Relaxed structures from a DFT study of these cases:
- bis(ethylcyclopentadienyl)ruthenium adsorbed on a full inhibitor layer of aniline (bound by aniline + OH* → C6H6N* + H2O; 2.7 per nm²) on amorphous MoO3 with 4.1 OH per nm² (a model of molybdenum's native oxide)
- the reaction Ru(EtCp)2 → C14H17Ru* + H* (by C-H scission; Ru(EtCp)2 = bis(ethylcyclopentadienyl)ruthenium) at a full inhibitor layer of aniline (bound by aniline + OH* → C6H6N* + H2O; 2.7 per nm²) on amorphous MoO3 with 4.1 OH per nm² (a model of molybdenum's native oxide)
- the reaction [C6H6N]* + Ru(EtCp)2 → EtCp* + [C6H6N]Ru(EtCp) (Ru(EtCp)2 = bis(ethylcyclopentadienyl)ruthenium) at a full inhibitor layer of aniline (bound by aniline + OH* → C6H6N* + H2O; 2.7 per nm²) on amorphous MoO3 with 4.1 OH per nm² (a model of molybdenum's native oxide)
- the reaction O-H* + Ru(EtCp)2 → O-Ru(EtCp)* + EtCpH (Ru(EtCp)2 = bis(ethylcyclopentadienyl)ruthenium) at a full inhibitor layer of aniline (bound by aniline + OH* → C6H6N* + H2O; 2.7 per nm²) on amorphous MoO3 with 4.1 OH per nm² (a model of molybdenum's native oxide)
- bis(ethylcyclopentadienyl)ruthenium adsorbed on a full inhibitor layer of aniline (bound by aniline + OH* → C6H6N* + H2O; 2.7 per nm²), less one molecule per cell, on amorphous MoO3 with 4.1 OH per nm² (a model of molybdenum's native oxide)
- the reaction O-H* + Ru(EtCp)2 → O-Ru(EtCp)* + EtCpH (Ru(EtCp)2 = bis(ethylcyclopentadienyl)ruthenium) at a full inhibitor layer of aniline (bound by aniline + OH* → C6H6N* + H2O; 2.7 per nm²), less one molecule per cell, on amorphous MoO3 with 4.1 OH per nm² (a model of molybdenum's native oxide)
- the reaction Ru(EtCp)2 → C14H17Ru* + H* (by C-H scission; Ru(EtCp)2 = bis(ethylcyclopentadienyl)ruthenium) at a full inhibitor layer of aniline (bound by aniline + OH* → C6H6N* + H2O; 2.7 per nm²), less one molecule per cell, on amorphous MoO3 with 4.1 OH per nm² (a model of molybdenum's native oxide)
- the reaction [C6H5N]H* + Ru(EtCp)2 → [C6H5N]Ru(EtCp)* + EtCpH (Ru(EtCp)2 = bis(ethylcyclopentadienyl)ruthenium) at a full inhibitor layer of aniline (bound by aniline + OH* → C6H6N* + H2O; 2.7 per nm²), less one molecule per cell, on amorphous MoO3 with 4.1 OH per nm² (a model of molybdenum's native oxide)

They can include metastable forms and reference structures, such as a clean host or a free molecule. Learned potentials proposed many of the starting structures, and made any amorphous part.

A slab (C31H34Mo24N4O71Ru), relaxed in r2SCAN+rVV10 with the first 43 atoms held:
165
Lattice="13 0 0 -6.5 11.2583 0 0 0 32.5" pbc="T T F"
O -2.151 4.494 6
O -0.95 9.185 7.229
O 8.567 1.091 7.396
Mo -2.117 4.834 7.626
O -1.539 6.527 7.747
O 6.435 5.624 7.984
O 9.152 5.327 8.115
O -0.499 4.087 8.322
O 10.257 3.019 8.43
O 5.813 8.746 8.506
O 2.169 2.164 8.592
O 3.189 4.625 8.637
Mo -1.074 8.255 8.609
O 0.763 7.199 8.722
Mo 8.963 1.84 8.828
O 2.924 8.847 8.979
O 7.749 3.328 9.081
Mo 7.602 5.463 9.164
O -2.623 8.65 9.317
O 4.824 2.537 9.488
Mo 2.947 3.269 9.6
O 0.022 9.267 9.84
O 9.829 0.616 9.915
O -0.38 1.605 9.937
O 7.693 7.056 9.885
Mo 1.635 8.255 9.87
Mo -0.291 3.282 9.985
O -5.095 9.765 10.029
O 7.378 1.193 10.089
Mo 6.277 8.704 10.109
O -2.503 11.09 10.23
Mo 6.331 2.698 10.397
O 1.331 3.843 10.587
O 6.424 4.612 10.554
O -1.199 6.78 10.633
O 5.244 7.024 10.683
O 5.21 9.742 10.908
Mo -3.538 9.984 10.949
O 9.081 5.018 10.977
O -1.529 3.874 11.064
O 2.178 7.141 11.236
O 3.85 4.557 11.278
O 2.118 9.838 11.312
O 2.851 2.055 11.467
Mo 9.024 0.25 11.632
O 9.082 2.434 11.715
Mo 4.915 5.763 11.895
O 6.069 2.538 12.07
O -2.663 8.646 12.091
Mo -1.528 7.228 12.234
Mo 9.649 4.033 12.289
O -4.173 10.853 12.31
O 10.328 0.193 12.672
O 7.146 8.113 12.82
O 7.542 0.442 12.868
O 0.07 7.705 12.915
O -2.218 5.821 13.008
O 6.147 5.212 13.112
O 3.9 6.666 13.081
O 4.572 0.931 13.181
Mo 2.657 1.629 13.152
Mo 1.958 7.045 13.242
O 0.703 1.635 13.335
O -1.817 3.158 13.393
O 8.544 4.364 13.583
Mo 6.193 1.099 13.897
O 1.478 5.558 13.868
O 3.024 3.059 13.953
Mo -0.712 2.202 14.382
O 2.178 8.137 14.526
Mo 6.812 8.36 14.497
O 6.723 2.67 14.632
O 5.528 9.59 14.637
O 2.713 0.405 14.768
Mo 6.682 4.617 14.92
O 6.068 0 15.177
O 11.367 0.888 15.173
O 6.343 6.799 15.313
O -4.789 8.963 15.424
O 0.038 3.162 15.562
O 5.205 4.421 15.689
O 10.246 3.603 15.868
H -1.953 9.982 16.021
O 7.872 4.828 16.151
O -2.96 6.767 16.202
H 2.9 9.191 16.152
O 0.484 0.091 16.359
N 3.141 10.15 16.415
Mo 5.047 10.558 16.43
Mo 2.254 0.001 16.453
H 9.311 1.561 16.493
O -2.685 9.891 16.654
H -0.379 4.59 16.764
Mo -2.827 4.957 16.916
C 2.051 10.84 16.906
C 8.549 0.981 16.995
H 3.654 5.128 17.209
O 5.507 9.019 17.178
Mo -3.654 8.121 17.343
H 0.933 9.04 17.305
O 2.742 1.327 17.367
C 0.974 10.114 17.443
N -0.977 4.931 17.522
H 11.504 1.52 17.643
C 7.548 1.62 17.712
H 2.081 7.073 17.744
Ru 5.827 7.076 17.665
O 7.807 7.368 17.688
H 7.581 2.7 17.789
N 11.279 0.563 17.915
H 1.133 3.401 17.884
C 4.256 5.566 17.99
H 6.056 4.218 18.062
H 7.35 9.668 18.057
N -4.667 9.915 18.13
C 0.004 10.76 18.18
C 6.54 0.888 18.33
O 9.425 4.603 18.398
C 5.534 5.082 18.435
H 2.791 8.516 18.448
C 2.62 7.454 18.618
H -0.782 10.167 18.631
C 3.914 6.724 18.721
O -2.726 7.888 18.734
C 0.697 3.768 18.807
C -0.417 4.623 18.759
H 5.77 1.396 18.901
H -2.445 11.037 19.139
C 10.897 0.497 19.239
H 4.178 9.626 19.245
H 11.026 2.628 19.545
C 5.985 5.96 19.459
C -4.451 10.37 19.457
C 5.011 6.998 19.622
H 0.811 7.774 19.769
C 4.093 10.525 19.838
H -1.811 5.784 19.915
C 1.776 7.276 19.879
C -3.242 10.934 19.859
C 10.805 1.67 20.003
H 2.032 2.651 20.047
C 1.199 3.345 20.029
C -0.981 5.09 19.953
H 6.943 5.906 19.957
H 1.595 6.221 20.083
H 6.559 9.848 20.066
H 5.074 7.813 20.329
C -5.495 10.276 20.379
H 2.28 7.707 20.746
C 3.415 0.135 21.158
C 0.617 3.784 21.215
C -0.461 4.663 21.167
C 3.714 10.474 21.168
C 10.425 1.606 21.331
H 4.362 0.572 21.454
H 3.481 9.519 21.623
C -5.339 10.751 21.674
C 10.128 0.383 21.923
H 10.361 2.523 21.904
C 2.369 0.051 22.073
H -0.902 5.03 22.088
H 1.006 3.446 22.168
H -6.173 10.69 22.364
H 9.827 0.337 22.962
H 2.494 0.422 23.083

A slab (C38H44Mo24N4O71Ru, net moment 2 μB), relaxed in r2SCAN+rVV10 with the first 43 atoms held:
182
Lattice="13 0 0 -6.5 11.2583 0 0 0 32.5" pbc="T T F"
O -2.151 4.494 6
O -0.95 9.185 7.229
O 8.567 1.091 7.396
Mo -2.117 4.834 7.626
O -1.539 6.527 7.747
O 6.435 5.624 7.984
O 9.152 5.327 8.115
O -0.499 4.087 8.322
O 10.257 3.019 8.43
O 5.813 8.746 8.506
O 2.169 2.164 8.592
O 3.189 4.625 8.637
Mo -1.074 8.255 8.609
O 0.763 7.199 8.722
Mo 8.963 1.84 8.828
O 2.924 8.847 8.979
O 7.749 3.328 9.081
Mo 7.602 5.463 9.164
O -2.623 8.65 9.317
O 4.824 2.537 9.488
Mo 2.947 3.269 9.6
O 0.022 9.267 9.84
O 9.829 0.616 9.915
O -0.38 1.605 9.937
O 7.693 7.056 9.885
Mo 1.635 8.255 9.87
Mo -0.291 3.282 9.985
O -5.095 9.765 10.029
O 7.378 1.193 10.089
Mo 6.277 8.704 10.109
O -2.503 11.09 10.23
Mo 6.331 2.698 10.397
O 1.331 3.843 10.587
O 6.424 4.612 10.554
O -1.199 6.78 10.633
O 5.244 7.024 10.683
O 5.21 9.742 10.908
Mo -3.538 9.984 10.949
O 9.081 5.018 10.977
O -1.529 3.874 11.064
O 2.178 7.141 11.236
O 3.85 4.557 11.278
O 2.118 9.838 11.312
O 2.985 2.068 11.454
Mo 9.051 0.241 11.629
O 9.117 2.454 11.718
Mo 4.857 5.796 11.907
O -2.709 8.588 11.999
O 6.004 2.44 12.059
Mo 9.733 4.048 12.26
Mo -1.506 7.227 12.253
O -4.112 10.888 12.343
O 7.2 8.305 12.48
O 10.33 0.175 12.707
O 0.128 7.79 12.744
O 7.597 0.514 12.882
O -2.112 5.711 12.936
O 6.11 5.201 13.029
Mo 2.796 1.697 13.141
O 3.867 6.687 13.137
O 0.877 1.925 13.219
Mo 1.939 7.081 13.247
O 4.555 0.768 13.378
O 11.172 3.069 13.473
O 8.654 4.38 13.666
Mo 6.238 1.134 13.91
O 3.319 3.11 13.891
O 1.382 5.611 13.871
Mo 7.222 8.354 14.211
Mo -0.524 2.268 14.371
O -1.872 7.828 14.476
O 2.094 8.204 14.507
O 6.602 2.735 14.586
Mo 6.981 4.688 14.704
O 5.78 9.187 14.828
O 7.352 6.695 14.915
O -4.33 9.132 14.904
O 2.513 0.708 15.029
O 11.97 0.726 15.058
H 9.7 0.189 15.207
O 6.315 0.104 15.297
O 0.081 3.25 15.627
O 5.339 4.913 15.703
H -1.327 10.597 15.773
H 8.8 6.448 15.949
N 3.3 10.744 15.936
O 10.203 3.06 16.104
Mo -2.276 8.138 16.113
O -2.145 10.088 16.131
H 1.899 5.174 16.299
H 3.222 6.314 16.302
O -3.318 6.387 16.389
Mo -4.108 10.87 16.417
O 7.876 4.492 16.526
Mo 5.159 10.374 16.463
O -5.866 10.659 16.65
H 8.51 1.651 16.741
C 4.813 4.168 16.654
H 6.249 2.455 16.934
C 2.677 5.611 16.937
C 2.316 10.787 16.924
O -0.95 7.675 17.025
H -0.558 4.279 17.064
Mo 9.917 4.403 17.119
C 8.292 0.764 17.326
C 5.365 2.975 17.256
C 3.593 4.509 17.335
H 7.246 4.495 17.289
H -4.73 8.403 17.341
H 2.385 8.692 17.288
N -3.842 8.882 17.471
O 5.087 9.065 17.525
H 10.767 1.249 17.591
C 2.001 9.636 17.644
N -1.257 4.648 17.721
O 2.809 0.487 17.793
H 1.222 6.961 17.793
N 11.352 0.466 17.878
C 2.049 6.332 18.119
C 4.468 2.566 18.276
C 3.388 3.501 18.32
C 7.556 0.849 18.499
O 9.331 3.955 18.649
H 2.794 6.95 18.623
H -1.563 9.727 18.675
H 7.206 1.816 18.839
H 0.458 3.001 18.793
Ru 5.247 4.495 18.822
H 1.65 5.628 18.848
C 1.226 9.722 18.787
H 4.57 1.687 18.89
C -3.541 8.885 18.86
H 2.557 3.455 19.003
C -0.819 4.708 19.04
H 7.801 5.949 19.003
H 6.764 10.361 19.149
C 11.626 0.497 19.227
C 0.782 10.965 19.238
H 5.506 7.374 19.335
H 0.977 8.818 19.333
H 7.531 8.13 19.386
C -2.311 9.332 19.351
C 0.104 3.754 19.49
H 10.098 1.962 19.63
C 6.938 5.653 19.576
H -2.03 6.401 19.586
C 5.74 6.416 19.777
C -4.497 8.42 19.76
C 6.137 10.963 19.792
C -1.333 5.647 19.936
C 10.864 1.332 20.066
H 0.215 11.047 20.158
C 6.835 4.448 20.331
H 3.503 8.13 20.331
H 7.591 3.683 20.394
H 2.75 5.745 20.739
C 4.895 5.693 20.671
C -2.045 9.253 20.71
C 0.508 3.748 20.814
C 5.569 4.467 20.985
C -4.221 8.331 21.117
H -1.08 9.578 21.08
H 1.2 2.986 21.156
C 6.362 10.998 21.159
C -0.912 5.638 21.26
C 3.603 6.165 21.275
C 3.481 7.685 21.327
C 11.09 1.344 21.43
H 5.178 3.695 21.633
C -2.987 8.744 21.6
H -5.838 10.399 21.576
C 0.009 4.696 21.703
H 8.023 7.937 21.786
H 2.539 7.976 21.794
H -1.308 6.38 21.943
H 4.298 8.129 21.901
C 12.087 0.548 21.987
H 10.493 1.992 22.06
H 3.543 5.758 22.29
H 0.331 4.694 22.737
H -2.76 8.678 22.657
H 12.27 0.569 23.054

A slab (C38H44Mo24N4O71Ru), relaxed in r2SCAN+rVV10 with the first 43 atoms held:
182
Lattice="13 0 0 -6.5 11.2583 0 0 0 32.5" pbc="T T F"
O -2.151 4.494 6
O -0.95 9.185 7.229
O 8.567 1.091 7.396
Mo -2.117 4.834 7.626
O -1.539 6.527 7.747
O 6.435 5.624 7.984
O 9.152 5.327 8.115
O -0.499 4.087 8.322
O 10.257 3.019 8.43
O 5.813 8.746 8.506
O 2.169 2.164 8.592
O 3.189 4.625 8.637
Mo -1.074 8.255 8.609
O 0.763 7.199 8.722
Mo 8.963 1.84 8.828
O 2.924 8.847 8.979
O 7.749 3.328 9.081
Mo 7.602 5.463 9.164
O -2.623 8.65 9.317
O 4.824 2.537 9.488
Mo 2.947 3.269 9.6
O 0.022 9.267 9.84
O 9.829 0.616 9.915
O -0.38 1.605 9.937
O 7.693 7.056 9.885
Mo 1.635 8.255 9.87
Mo -0.291 3.282 9.985
O -5.095 9.765 10.029
O 7.378 1.193 10.089
Mo 6.277 8.704 10.109
O -2.503 11.09 10.23
Mo 6.331 2.698 10.397
O 1.331 3.843 10.587
O 6.424 4.612 10.554
O -1.199 6.78 10.633
O 5.244 7.024 10.683
O 5.21 9.742 10.908
Mo -3.538 9.984 10.949
O 9.081 5.018 10.977
O -1.529 3.874 11.064
O 2.178 7.141 11.236
O 3.85 4.557 11.278
O 2.118 9.838 11.312
O 2.918 2.042 11.47
Mo 9.035 0.247 11.634
O 9.085 2.463 11.742
Mo 4.889 5.774 11.893
O -2.694 8.596 11.986
O 6.009 2.473 12.059
Mo 9.672 4.061 12.299
Mo -1.47 7.257 12.255
O 7.152 8.214 12.388
O -4.127 10.86 12.353
O 10.328 0.185 12.69
O 0.196 7.824 12.671
O 7.57 0.536 12.887
O -2.121 5.768 12.956
Mo 2.692 1.638 13.149
O 6.1 5.086 13.066
O 3.936 6.707 13.088
Mo 2.017 7.327 13.235
O 4.589 0.783 13.33
O 0.774 1.746 13.302
O 11.109 3.055 13.522
O 8.625 4.447 13.651
Mo 6.214 1.18 13.912
O 3.192 3.055 13.904
Mo 7.164 8.336 14.116
O 2.35 8.71 14.147
O 1.561 6.071 14.268
Mo -0.646 2.187 14.433
O -1.619 7.951 14.419
O 6.411 2.843 14.603
O -4.307 8.963 14.709
O 5.839 9.373 14.681
Mo 6.559 4.768 14.936
H 9.516 5.888 14.858
O 7.024 6.692 14.884
O 2.645 0.578 14.951
O 6.351 0.195 15.308
O 11.744 0.742 15.302
O 0.046 3.221 15.566
O 5.083 4.979 15.676
O -3.327 6.312 15.72
H -1.373 10.45 15.77
Mo -2.373 7.904 15.969
O -2.141 9.954 16.151
H 2.923 11.18 16.156
O 7.64 4.398 16.346
O 10.175 3.092 16.381
N 3.331 10.285 16.426
Mo -3.962 10.836 16.408
H 3.332 7.607 16.517
Mo 5.291 10.273 16.495
O -5.735 10.655 16.532
H 8.135 8.367 17.039
O -1.227 7.427 17.099
C 2.429 9.472 17.102
C 2.613 8.085 17.169
N -3.957 8.75 17.293
O 5.335 8.785 17.28
Mo 9.012 3.601 17.513
H -0.808 3.481 17.606
O 2.931 0.594 17.694
H 8.846 6.103 17.684
H 1.261 11.148 17.788
C 1.419 10.076 17.865
H -0.419 0.881 18.065
H 6.461 6.083 18.108
H 2.008 6.263 18.103
C 1.876 7.336 18.07
N 11.898 0.134 18.167
O 8.001 2.296 18.21
H 1.506 3.961 18.261
H 6.004 4.447 18.466
C 9.025 5.529 18.59
C -0.556 3.562 18.655
C -3.899 8.826 18.714
H -1.808 9.253 18.766
C 0.728 9.319 18.795
C 6.425 5.349 18.921
C 0.96 7.952 18.917
H 5.669 1.112 19.003
H 10.217 1.954 19.036
C 0.75 3.854 19.031
H 7 8.437 18.967
N 10.153 2.959 19.206
H -1.952 6.263 19.209
H 3.754 9.508 19.162
C 7.852 5.125 19.4
C -2.7 9.114 19.361
H 0.009 9.807 19.44
C -2.928 5.915 19.516
C 7.941 8.641 19.468
C 5.254 11.03 19.491
H 3.396 1.915 19.582
C -1.543 3.373 19.621
H 4.49 6.055 19.558
H 0.397 7.361 19.631
H 4.546 3.236 19.786
C 4.356 10.024 19.896
C 5.475 5.87 19.993
C 5.388 1.253 20.052
H 0.249 1.164 20.18
C 4.25 2.255 20.164
Ru 8.207 2.94 20.181
H 8.109 0.036 20.258
H 5.035 0.276 20.397
C 1.074 4.004 20.375
H 5.835 6.808 20.418
C 12.525 0.414 20.48
H 2.088 4.25 20.668
C -2.659 9.199 20.743
C 6.602 1.612 20.847
C 8.308 5.138 20.752
H 5.35 5.156 20.809
C 9.65 5.683 20.782
C 7.857 0.891 20.867
C -5.009 8.729 20.851
C -1.212 3.509 20.968
H 3.929 2.372 21.202
H -1.714 9.397 21.239
C 4.238 9.688 21.236
C 0.084 3.835 21.341
H 7.08 8.595 21.423
H 3.538 8.909 21.518
C -3.812 9.007 21.498
H 7.63 5.221 21.591
H 11.016 3.36 21.713
H -2.767 5.829 21.68
C 12.385 0.077 21.814
C 8.735 1.527 21.778
C 6.735 2.694 21.763
H 9.756 1.227 21.971
H 5.964 3.407 22.006
C 4.988 10.344 22.208
C 8.06 2.653 22.33
H 0.328 3.948 22.391
H -0.004 0.586 22.552
H -3.776 9.072 22.579
H 8.463 3.333 23.064
H 4.883 10.082 23.254

A molecule (C13H15NRu), relaxed in r2SCAN+rVV10:
30
C13H15NRu
N -0.409 1.895 -0.695
C 0.694 1.513 -1.412
C 1.931 2.203 -1.527
C 3.007 1.585 -2.115
C 2.93 0.257 -2.581
C 1.742 -0.43 -2.494
C 0.607 0.182 -1.933
H -0.363 2.831 -0.307
H 2.011 3.212 -1.139
H 3.944 2.123 -2.204
H 3.801 -0.208 -3.025
H 1.659 -1.436 -2.889
H -0.387 -0.238 -2.101
Ru -0.083 0.159 0.249
C -0.816 0.069 2.251
C -1.152 -1.148 1.558
C -2.526 -1.677 1.303
C -3.578 -0.598 1.072
C 0.068 -1.802 1.188
C 1.152 -0.964 1.563
C 0.607 0.199 2.228
H -1.515 0.766 2.687
H -2.483 -2.349 0.441
H -2.82 -2.298 2.159
H -3.701 0.033 1.953
H -4.547 -1.045 0.847
H -3.291 0.046 0.238
H 0.136 -2.735 0.649
H 2.199 -1.155 1.382
H 1.182 1.008 2.653

A slab (C32H39Mo24N3O72Ru), relaxed in r2SCAN+rVV10 with the first 43 atoms held:
171
Lattice="13 0 0 -6.5 11.2583 0 0 0 32.5" pbc="T T F"
O -2.151 4.494 6
O -0.95 9.185 7.229
O 8.567 1.091 7.396
Mo -2.117 4.834 7.626
O -1.539 6.527 7.747
O 6.435 5.624 7.984
O 9.152 5.327 8.115
O -0.499 4.087 8.322
O 10.257 3.019 8.43
O 5.813 8.746 8.506
O 2.169 2.164 8.592
O 3.189 4.625 8.637
Mo -1.074 8.255 8.609
O 0.763 7.199 8.722
Mo 8.963 1.84 8.828
O 2.924 8.847 8.979
O 7.749 3.328 9.081
Mo 7.602 5.463 9.164
O -2.623 8.65 9.317
O 4.824 2.537 9.488
Mo 2.947 3.269 9.6
O 0.022 9.267 9.84
O 9.829 0.616 9.915
O -0.38 1.605 9.937
O 7.693 7.056 9.885
Mo 1.635 8.255 9.87
Mo -0.291 3.282 9.985
O -5.095 9.765 10.029
O 7.378 1.193 10.089
Mo 6.277 8.704 10.109
O -2.503 11.09 10.23
Mo 6.331 2.698 10.397
O 1.331 3.843 10.587
O 6.424 4.612 10.554
O -1.199 6.78 10.633
O 5.244 7.024 10.683
O 5.21 9.742 10.908
Mo -3.538 9.984 10.949
O 9.081 5.018 10.977
O -1.529 3.874 11.064
O 2.178 7.141 11.236
O 3.85 4.557 11.278
O 2.118 9.838 11.312
O 2.923 2.024 11.405
Mo 9.047 0.247 11.625
O 9.118 2.443 11.685
Mo 4.904 5.763 11.887
O -2.692 8.595 12.026
O 6.048 2.511 12.071
Mo 9.681 4.038 12.282
Mo -1.506 7.223 12.258
O -4.112 10.865 12.347
O 7.12 8.297 12.386
O 10.359 0.18 12.66
O 0.134 7.753 12.771
O 7.595 0.543 12.88
O -2.134 5.732 12.967
Mo 2.685 1.702 13.107
O 6.119 5.12 13.077
O 3.909 6.663 13.095
O 4.601 0.838 13.248
O 0.768 1.716 13.225
Mo 1.962 7.054 13.212
O 11.081 3.042 13.572
O 8.592 4.351 13.608
O 3.162 3.169 13.771
O 1.423 5.58 13.825
Mo 6.213 1.179 13.874
Mo 7.166 8.36 14.121
Mo -0.693 2.018 14.368
O 2.126 8.185 14.474
O 6.446 2.811 14.642
O -1.798 7.851 14.695
O -4.348 9.048 14.728
O 7.196 6.683 14.821
O 5.787 9.248 14.805
O 2.721 0.783 14.914
Mo 6.686 4.706 14.899
O 11.597 0.556 15.105
O 6.286 0.136 15.237
O -0.015 2.883 15.631
H -1.337 5.547 15.589
H 2.999 9.54 15.608
O 5.262 5.003 15.71
H -1.437 10.622 15.732
H 8.418 6.718 15.909
H 0.708 6.537 16.013
O 7.925 4.542 16.229
Mo -2.564 8.232 16.194
O -2.235 10.201 16.171
O -3.745 6.704 16.43
H 0.848 9.727 16.425
N -1.467 5.115 16.502
N 3.477 9.673 16.501
O -5.785 11.143 16.458
Mo -4.026 11.202 16.466
Mo 5.325 10.297 16.561
O 9.932 2.792 16.856
C 0.779 5.921 16.9
Mo 9.735 4.499 16.994
C -0.317 5.133 17.281
H 2.776 6.529 17.339
O -1.469 7.817 17.385
O -4.033 9.325 17.364
C 1.248 9.613 17.424
H 10.599 1.031 17.521
H 4.509 3.281 17.464
H -4.929 8.987 17.533
O 6.066 9.215 17.649
C 2.637 9.519 17.592
H 5.671 0.85 17.659
O 2.89 1.029 17.679
C 1.936 5.921 17.658
N 11.29 0.366 17.894
C 5.398 3.045 18.029
C 6.007 1.757 18.137
H 6.564 5.919 18.113
H -0.647 9.742 18.387
C -0.23 4.371 18.452
C 0.417 9.614 18.528
H 4.905 5.675 18.597
O 9.675 4.755 18.655
H -1.059 3.748 18.755
C 6.149 3.974 18.821
C 2.019 5.16 18.822
C 5.936 5.453 18.885
C 3.154 9.336 18.888
C 7.133 1.873 19.006
H 4.218 9.215 19.032
C 11.686 0.739 19.158
C 0.925 4.394 19.215
H 7.792 1.067 19.294
H 10.103 2.191 19.319
H -6.132 10.655 19.293
C 7.212 3.234 19.438
H 2.926 5.157 19.415
C 12.786 0.151 19.804
C 10.945 1.733 19.827
C 0.932 9.449 19.81
H -3.529 10.783 19.855
C 2.302 9.288 19.979
H -1.844 10.349 19.994
Ru 5.325 2.386 20.106
H 7.957 3.643 20.1
H 0.967 3.799 20.12
H 2.44 2.06 20.208
C 6.264 6.084 20.232
H 6.079 7.16 20.206
H 7.313 5.934 20.492
C -2.698 10.724 20.562
H 0.268 9.441 20.666
C 3.304 2.015 20.853
H 5.653 5.643 21.023
H 2.717 9.138 20.968
C 0.125 0.555 21.083
C 4.096 0.843 21.072
C 11.299 2.125 21.104
H -3.26 8.751 21.27
H 0.984 0.11 21.569
H 10.726 2.9 21.601
C 3.881 3.102 21.58
H 3.502 4.112 21.624
C -0.609 1.54 21.74
C -3.017 9.732 21.682
C 5.172 1.219 21.941
H 5.952 0.563 22.297
C 5.04 2.608 22.255
H -3.862 10.067 22.288
H -2.165 9.615 22.353
H -0.324 1.854 22.736
H 5.695 3.18 22.894

A slab (C32H39Mo24N3O72Ru), relaxed in r2SCAN+rVV10 with the first 43 atoms held:
171
Lattice="13 0 0 -6.5 11.2583 0 0 0 32.5" pbc="T T F"
O -2.151 4.494 6
O -0.95 9.185 7.229
O 8.567 1.091 7.396
Mo -2.117 4.834 7.626
O -1.539 6.527 7.747
O 6.435 5.624 7.984
O 9.152 5.327 8.115
O -0.499 4.087 8.322
O 10.257 3.019 8.43
O 5.813 8.746 8.506
O 2.169 2.164 8.592
O 3.189 4.625 8.637
Mo -1.074 8.255 8.609
O 0.763 7.199 8.722
Mo 8.963 1.84 8.828
O 2.924 8.847 8.979
O 7.749 3.328 9.081
Mo 7.602 5.463 9.164
O -2.623 8.65 9.317
O 4.824 2.537 9.488
Mo 2.947 3.269 9.6
O 0.022 9.267 9.84
O 9.829 0.616 9.915
O -0.38 1.605 9.937
O 7.693 7.056 9.885
Mo 1.635 8.255 9.87
Mo -0.291 3.282 9.985
O -5.095 9.765 10.029
O 7.378 1.193 10.089
Mo 6.277 8.704 10.109
O -2.503 11.09 10.23
Mo 6.331 2.698 10.397
O 1.331 3.843 10.587
O 6.424 4.612 10.554
O -1.199 6.78 10.633
O 5.244 7.024 10.683
O 5.21 9.742 10.908
Mo -3.538 9.984 10.949
O 9.081 5.018 10.977
O -1.529 3.874 11.064
O 2.178 7.141 11.236
O 3.85 4.557 11.278
O 2.118 9.838 11.312
O 2.996 2.054 11.43
Mo 9.031 0.248 11.621
O 9.073 2.444 11.692
Mo 4.898 5.77 11.9
O -2.708 8.588 11.987
O 5.987 2.465 12.062
Mo 9.662 4.036 12.28
Mo -1.508 7.221 12.257
O -4.119 10.884 12.341
O 7.1 8.262 12.442
O 10.304 0.191 12.701
O 7.533 0.518 12.842
O 0.138 7.769 12.758
O -2.125 5.714 12.937
O 0.788 1.893 13.03
Mo 2.7 1.676 13.102
O 6.102 5.124 13.112
O 3.92 6.694 13.084
Mo 1.991 7.236 13.248
O 4.533 0.797 13.408
O 11.096 3.057 13.457
O 8.587 4.372 13.613
Mo 6.207 1.161 13.889
O 3.192 3.084 13.879
O 1.527 5.896 14.17
Mo 7.115 8.353 14.176
Mo -0.563 2.219 14.256
O 2.283 8.546 14.274
O -1.878 7.846 14.448
O 6.517 2.784 14.638
O -4.401 9.067 14.792
O 5.745 9.278 14.777
O 2.313 0.668 14.917
Mo 6.716 4.706 14.939
O 7.185 6.675 14.918
O 11.944 0.711 15.015
O 6.339 0.108 15.233
O 0.131 3.223 15.434
H -1.409 10.646 15.717
H 9.712 0.689 15.8
O 5.28 4.897 15.769
H 8.625 6.585 15.929
O -2.267 10.171 15.947
Mo -2.402 8.205 16.043
O 10.129 2.961 16.113
O 7.931 4.53 16.243
H -0.656 4.649 16.312
N 3.279 11.035 16.256
O -3.486 6.538 16.356
Mo -4.143 10.961 16.408
Mo 5.128 10.472 16.499
O -5.872 10.623 16.707
Mo 9.915 4.46 16.922
H 1.379 5.243 16.898
O -1.089 7.845 17.004
H 8.076 1.598 17.075
N -1.21 4.931 17.128
C 2.185 10.791 17.079
H 2.521 8.672 17.232
O 4.861 9.021 17.308
O -3.775 9.091 17.37
C 7.87 0.608 17.471
O 2.829 0.786 17.596
C 1.916 9.505 17.565
H 6.564 7.136 17.689
H -4.538 8.622 17.743
H 11.015 1.331 17.842
C 1.002 5.484 17.887
N 11.623 0.529 17.983
C -0.378 5.396 18.137
C 6.812 0.396 18.342
H 7.065 3.368 18.348
H 4.5 4.179 18.301
C 0.865 9.311 18.44
O 9.558 4.192 18.549
H 6.177 1.223 18.633
H 2.931 5.931 18.701
C 6.735 7.219 18.754
H 0.656 8.316 18.804
C 0.058 10.379 18.828
C 1.866 5.863 18.901
C 12.525 0.745 19.01
H 8.868 6.564 19.035
H -0.905 2.852 19.12
C 6.454 3.58 19.212
C 5.098 4.026 19.186
H 6.623 9.943 19.2
C -0.872 5.73 19.405
C -0.314 2.039 19.53
C 7.942 6.912 19.464
H 4.746 7.923 19.49
H -0.78 10.212 19.495
H -1.936 5.684 19.599
C -6.226 10.953 19.559
C 5.752 7.613 19.721
Ru 6.351 5.56 20.091
H 8.754 2.559 20.18
C 1.376 6.167 20.169
C 0.007 6.101 20.411
C 0.608 2.281 20.533
C 4.685 4.22 20.538
C 6.886 3.472 20.573
C -5.311 11.205 20.568
H 0.736 3.293 20.9
H 3.706 4.546 20.856
C 7.696 7.119 20.854
C 8.182 2.89 21.049
H 2.055 6.476 20.954
C 6.345 7.558 21.022
H -4.736 10.381 20.975
C 1.374 1.239 21.051
H 9.349 4.684 21.29
C 5.784 3.89 21.388
H -0.384 6.352 21.39
H 7.951 1.988 21.628
H 3.676 8.203 21.634
H 8.408 6.977 21.653
H 2.106 1.434 21.825
C 9.038 3.828 21.891
H 9.932 3.317 22.255
H 4.056 6.621 22.328
C 5.726 7.988 22.313
C 4.236 7.694 22.421
H 5.892 9.068 22.426
H 5.78 3.924 22.468
H 8.485 4.208 22.753
H 6.263 7.506 23.135
H 3.84 8.032 23.379
